[r2SCAN meta-GGA] ZnAlCrS4 (Imma): maximum phonon wavenumber = 441 1/cm, frequency of the highest longitudinal optical (LO) mode at the Γ point = 432 1/cm, phonon band center = 257 1/cm, first-moment Debye temperature = 492 K, max. phononic bandgap width = 0 1/cm, ZPVE = 47.7 meV per atom
[r2SCAN meta-GGA] Al2GeO5 (Cmcm): average self-force constant of Al = 333 N/m, average self-force constant of Ge = 477 N/m, average self-force constant of O = 302 N/m
[r2SCAN+rVV10] Ca3TeS2 (P-3m1), T = 600 K: phonon thermal conductivity along the a axis = 3.4 W/(m K), κph ∥ b = 3.4 W/(m K), phonon thermal conductivity parallel to c = 2.7 W/(m K)
[r2SCAN+rVV10] 4H-NbSe2 (P-6m2): square root of the c-axis mean-square displacement (MSD) of Nb at 298 K = 0.088 Å, rms thermal displacement of Nb atoms normal to the c axis at 298 K = 0.071 Å, square root of the c-axis mean-square displacement (MSD) of Se at 298 K = 0.083 Å, rms thermal displacement of Se atoms normal to the c axis at 298 K = 0.084 Å